First-principles data

With rev-vdW-DF2, we obtain for hafnium diphosphide (HfP<sub>2</sub>) (space group Pnma) (remark: not checked against measurements) a formation free energy at 200 °C with harmonic phonons, referenced to solid Hf and black phosphorus of -0.955 eV atom⁻¹, a formation free energy at 300 °C with harmonic phonons, referenced to solid Hf and black phosphorus of -0.951 eV atom⁻¹ and a formation free energy at 400 °C with harmonic phonons, referenced to solid Hf and black phosphorus of -0.947 eV atom⁻¹. Calculations on L10 PdZn with r2SCAN+rVV10//rev-vdW-DF2 (remark: not checked against measurements; counts from a falsely ferromagnetic state of an element) yield a harmonic formation free energy at 200 °C of -0.582 eV atom⁻¹, a harmonic formation free energy at 300 °C of -0.579 eV atom⁻¹ and a harmonic formation free energy at 400 °C of -0.576 eV atom⁻¹. With optB88-vdW//rev-vdW-DF2, we obtain for copper diphosphide (CuP<sub>2</sub>) (space group P2<sub>1</sub>/c) (remark: not checked against measurements) a formation free energy at 200 °C with harmonic phonons, referenced to solid Cu and black phosphorus of -0.122 eV atom⁻¹, a formation free energy at 300 °C with harmonic phonons, referenced to solid Cu and black phosphorus of -0.121 eV atom⁻¹ and a formation free energy at 400 °C with harmonic phonons, referenced to solid Cu and black phosphorus of -0.121 eV atom⁻¹. Calculations on F5 Nb2 (space group Im-3m) with rev-vdW-DF2 (remark: not checked against measurements; has imaginary modes; open d shells are described poorly without a U) yield a Gibbs free energy of formation at 200 °C from solid Nb and F<sub>2</sub> gas at 1 bar (harmonic approximation) of -2.537 eV atom⁻¹, a Gibbs free energy of formation at 300 °C from solid Nb and F<sub>2</sub> gas at 1 bar (harmonic approximation) of -2.477 eV atom⁻¹ and a Gibbs free energy of formation at 400 °C from solid Nb and F<sub>2</sub> gas at 1 bar (harmonic approximation) of -2.417 eV atom⁻¹. With rev-vdW-DF2, we obtain for HfI4 (space group C2/c) (remark: not checked against measurements; has imaginary modes) a Gibbs free energy of formation at 200 °C from solid Hf and I2 gas at 1 bar (harmonic approximation) of -0.901 eV atom⁻¹, a Gibbs free energy of formation at 300 °C from solid Hf and I2 gas at 1 bar (harmonic approximation) of -0.840 eV atom⁻¹ and a Gibbs free energy of formation at 400 °C from solid Hf and I2 gas at 1 bar (harmonic approximation) of -0.781 eV atom⁻¹. Calculations on Zr3Al (space group Pm-3m) with optB88-vdW//rev-vdW-DF2 (remark: not checked against measurements) yield a harmonic formation free energy at 200 °C of -0.294 eV atom⁻¹, a harmonic formation free energy at 300 °C of -0.291 eV atom⁻¹ and a harmonic formation free energy at 400 °C of -0.287 eV atom⁻¹. With r2SCAN+rVV10//rev-vdW-DF2, we obtain for beta-platinic oxide (remark: not checked against measurements) a Gibbs free energy of formation at 200 °C from solid Pt and O<sub>2</sub> gas at 1 bar (harmonic approximation) of -0.334 eV atom⁻¹, a Gibbs free energy of formation at 300 °C from solid Pt and O<sub>2</sub> gas at 1 bar (harmonic approximation) of -0.267 eV atom⁻¹ and a Gibbs free energy of formation at 400 °C from solid Pt and O<sub>2</sub> gas at 1 bar (harmonic approximation) of -0.201 eV atom⁻¹. With optB88-vdW//rev-vdW-DF2, we obtain for orthorhombic molybdenum hemicarbide (remark: not checked against measurements) a harmonic formation free energy at 200 °C of -0.169 eV atom⁻¹, a harmonic formation free energy at 300 °C of -0.171 eV atom⁻¹ and a harmonic formation free energy at 400 °C of -0.172 eV atom⁻¹.